Computed values

Crystal & Symmetry & Theory & Lowest optical-branch frequency at the BZ center (negative for an imaginary mode) [cm^-1] \\
\hline
Mg$_2$Hg$_2$S$_3$Te & No. 160 & PBEsol & 22.99 \\